First-principles data

Crystal & Space group & Case & Functional & Remark & Result \\
\hline
LaScSb & No. 139 & - & DFT-PBEsol & - & density of states within about 0.2 eV of the Fermi level 1.472 states/eV per atom \\
Mo₂IrAg₂Pt₃ & No. 25 & - & DFT (r2SCAN) & - & density of states within about 0.2 eV of the Fermi level 0.898 states/eV per atom; shear modulus (Hill average) 73.37 GPa; Young's modulus (Hill average) 200.0 GPa; Poisson's ratio (Hill average) 0.363; longitudinal speed of sound in a polycrystal 4.631 km/s; transverse speed of sound in a polycrystal 2.147 km/s \\
Al3NbMo4 & P4/mmm & - & DFT (LDA) & - & density of states within about 0.2 eV of the Fermi level 0.616 states/eV per atom \\
NpRu₂Ge₂ & No. 139 & - & TASK & - & density of states within about 0.2 eV of the Fermi level 1.136 states/eV per atom; spin polarisation near the Fermi level 68.64 %; largest spin moment on one atom 3.953 μB \\
BiNi2GaO6 & R3 & - & vdW-DF-cx+U & - & density of states within about 0.2 eV of the Fermi level 0.394 states/eV per atom; spin polarisation near the Fermi level -26.77 % \\
NbMn2Te6 & C2/m & -1.6% biaxial strain in the (010) plane & hybrid DFT (HSE06) & - & density of states within about 0.2 eV of the Fermi level 0.464 states/eV per atom; spin polarisation near the Fermi level 25.95 %; largest spin moment on one atom 3.910 μB \\
LaMnSiN & P4/nmm & -2.4% uniaxial strain along [001] & DFT (r2SCAN) & - & density of states within about 0.2 eV of the Fermi level 0.563 states/eV per atom; spin polarisation near the Fermi level -38.00 %; largest spin moment on one atom 2.468 μB \\
Y4Rh3Pt & P4/mmm & +3% biaxial strain in the (110) plane & hybrid DFT (HSE06) & - & density of states within about 0.2 eV of the Fermi level 0.341 states/eV per atom \\
Ge2S3Te & - & sheet, -0.8% biaxial strain in its plane & hybrid DFT (HSE06) & - & density of states within about 0.2 eV of the Fermi level 0.175 states/eV per atom \\
VRh3 & Pm-3m & +1.6% biaxial strain in the (111) plane & DFT (LDA) & - & density of states within about 0.2 eV of the Fermi level 0.600 states/eV per atom; mean Fermi velocity 4.850 10⁵ m/s; energy relative to the unstrained cell 13.41 meV/atom; mean in-plane stress, positive in tension 10.02 GPa \\
YB₆ & No. 221 & -1% biaxial strain parallel to (110) & hybrid DFT (HSE06) & - & density of states within about 0.2 eV of the Fermi level 0.104 states/eV per atom \\
Pd2AuTe6 & P-31m & -2.4% biaxial strain in the (0001) plane & r2SCAN+rVV10 & doubtful & density of states within about 0.2 eV of the Fermi level 0.494 states/eV per atom \\